First-principles data

Task: estimate the LAK result for a neutral Li vacancy defect (Vac_Li) (14-fold site) in Li2Ga [Cmcm] (36-atom cell, Ga-rich) (remark: doubtful: it includes the strain energy of another functional's geometry).
Answer: energy of formation 0.36 eV